First-principles data

Calculations on the Hf-Pd-Cu compound HfPd6Cu5 in No. 65 with r2SCAN yield a density of electronic states at εF of 0.32 per eV per atom.
With r2SCAN, we obtain for the Fe-Sn compound FeSn4 in No. 123 a Drude plasma frequency of 4.33 eV, a Fermi-surface rms average of vF of 6.84 ×10⁵ m/s, an interconnect figure of merit ρλ of 19.1 ×10⁻¹⁶ Ω m², a min. plasma freq. of 4.25 eV, a maximum Drude plasma frequency of 4.36 eV and an electrical resistivity times electron mean free path (ρ·λ) for transport along the best axis of 18.2 ×10⁻¹⁶ Ω m².
Calculations on hafnium nickel iridium silicide (Hf2NiIr3Si4) in No. 115 with r2SCAN yield an absolute value of the nuclear quadrupole coupling constant of nickel of 9.43 MHz and a highest NQR transition frequency for Ni of 4.71 MHz.
With r²SCAN + SOC, we obtain for lutetium bismuth oxide (Lu3BiO3) in No. 12 a valence-band spin splitting of 0.00 meV, an α (VB spin splitting) of 0.00 eV Å, a conduction-band spin splitting Δc of 0.00 meV and a k-linear conduction-band spin-splitting coefficient of 0.00 eV Å.
With r2SCAN, we obtain for the Ba-Ag-Au compound BaAgAu10 in No. 47 an ε′(633 nm) of -4.4 and an ε″(633 nm) of 13.
With r²SCAN+rVV10, we obtain for thallium radium vanadium sulfide (TlRaVS4) in No. 11 an absolute value of the nuclear quadrupole coupling constant of vanadium of 1.88 MHz and a highest NQR transition frequency for V of 0.401 MHz.
With r²SCAN+rVV10, we obtain for AlPTe4 in P-42c a modulus of rigidity of 7.7 GPa, an elastic modulus (E) of 20.4 GPa, a Poisson ratio of 0.31, a density of 4.53 g/cc, a bulk modulus (K) of 18.1 GPa and a universal anisotropy of 4.7.
With r2SCAN, we obtain for SrRu4Ge6 in I-42m a cell volume per atom of 18 Å^3/atom.
With r²SCAN+rVV10, we obtain for barium tin telluride (Ba2SnTe3) in No. 164 an electron density-of-states effective mass of 0.46 m₀, an effective density of states in the conduction band at 300 K of 7.7e+18 cm⁻³, an energy separation between the two lowest conduction bands of 0.59 eV, a mh of 2.6 m₀, a density of states effective mass of holes of 8.1 m₀ and a hole effective density of states (Nv) at 300 K of 5.8e+20 cm⁻³.
Calculations on Ta3AsTe3 in No. 176 with r2SCAN yield a 5d-projected electron count per Ta site in the occupied bands of 4.2, a DOS-weighted average of E − EF over occupied Ta 5d states of -2.84 eV, a 4s-projected electron count per As site in the occupied bands of 1.5, a DOS-weighted average of E − EF over occupied As 4s states of -12.14 eV, a 4p-projected electron count per As site in the occupied bands of 3.7 and a DOS-weighted average of E − EF over occupied As 4p states of -4.28 eV.
With r2SCAN, we obtain for the Cu-Au-Bi compound CuAu5Bi in No. 123 a theoretical energy gap including spin-orbit interaction of 0.00 eV.
Calculations on scandium palladium aluminum silicide (Sc3PdAl3Si2) in No. 189 with r2SCAN yield a shortest Al–Si bond length of 2.55 Å, a shortest Pd–Al bond length of 2.59 Å and a shortest Sc–Pd bond length of 2.78 Å.